{"compound": "Li2Ga2S3Se", "space_group": "R3m", "method": "r2SCAN+D3(BJ)", "atomic volume [Å^3/atom]": 20.1}
{"compound": "CaLaSi2", "space_group": "Cmcm", "method": "r2SCAN+D3(BJ)", "electronic DOS in a window of about ±0.2 eV centered on the Fermi energy [states/eV per atom]": 0.485}
{"compound": "B6 P1 Sb5", "space_group": "P31m", "system": "+1.5% [11-20]/[0001] shear strain", "method": "DFT (PBEsol)", "elastic strain energy [meV per atom]": 0.921, "shear stress [GPa]": 1.189}
{"compound": "LuInAl2O6", "space_group": "P-3m1", "method": "SevenNet-l3i5 (machine-learned potential)", "compression modulus [GPa]": 178}
{"compound": "Sn2Zn2SSe3", "space_group": "R3m", "method": "DFT (r2SCAN)", "atomic volume [Å^3/atom]": 28.7}
{"compound": "Ca1 Ge1 Zn1", "space_group": "P63/mmc", "method": "DFT (r2SCAN)", "E_form [eV per atom]": -0.62}
{"compound": "HfZrO4", "space_group": "P-4m2", "method": "DFT (PBEsol)", "static k value": 55.3, "experimental value": "Hf0.5Zr0.5O2 (alloy, Pca21): static permittivity 33.66 (at 100 kHz, 12 nm ALD ferroelectric film between TiN electrodes, annealed at 500 °C, from butterfly-shaped voltage sweep, capacitance-voltage)"}
{"compound": "Au1 Bi1 Ge1", "space_group": "P3m1", "method": "PET-OMat-S (machine-learned potential)", "remark": "doubtful: it relaxed to a cell whose proportions differ from the given one's by over 8%", "compression modulus [GPa]": 45}
{"compound": "MgZnSe2", "space_group": "R-3m", "system": "-3.6% biaxial strain in the (10-10) plane", "method": "DFT (r2SCAN)", "elastic strain energy [meV per atom]": 24.49, "average of the two in-plane principal stresses (tension taken as positive) [GPa]": -5.941}
{"compound": "Cu1 F4 Mg1", "space_group": "P21/c", "system": "at the lattice parameters of MgAgF4", "method": "DFT (LDA)", "magnetic moment per atom [Bohr magnetons per atom]": 0.17}
{"compound": "Ca2 Mg1 S2 Te1", "space_group": "C2/c", "method": "r2SCAN+D3(BJ)-ATM", "mean electronic dielectric constant ε∞": 5.274, "static refractive index n(0) averaged over directions": 2.296}
{"compound": "MnP-type WP", "space_group": "Pnma", "method": "DFT (r2SCAN)", "E_form [eV per atom]": -0.39}
{"compound": "Cd3HgS2Te2", "space_group": "R3m", "method": "DFT (PBEsol)", "Voigt–Reuss–Hill shear modulus [GPa]": 14.45, "modulus of elasticity (Hill average) [GPa]": 39.42, "elastic stiffness constant C11 [GPa]": 71.96, "elastic stiffness constant C12 [GPa]": 37.48, "elastic stiffness constant C13 [GPa]": 34.14, "elastic stiffness constant C33 [GPa]": 79.55}
{"compound": "BeZn5S4Te2", "space_group": "P3m1", "method": "DFT (r2SCAN)", "atomic volume [Å^3/atom]": 21.5}
{"compound": "ordered In0.5Ga0.5Te", "space_group": "R-3m", "method": "r2SCAN+D4", "electronic DOS in a window of about ±0.2 eV centered on the Fermi energy [states/eV per atom]": 0.418, "average Fermi velocity [10⁵ m/s]": 8.889}
{"compound": "Ag1 B1 C4 N2 P2", "space_group": "Cmm2", "method": "DFT (r2SCAN)", "remark": "without LO-TO splitting", "top zone-centre optical mode [cm-1]": 2308}